DFT results

GGA-PBE predicts that CFe6Sn4 [No. 194] has a V/N of 15 Å³ per atom. GGA-PBEsol predicts that LaY2 [No. 187] has a V/N of 32 Å³ per atom.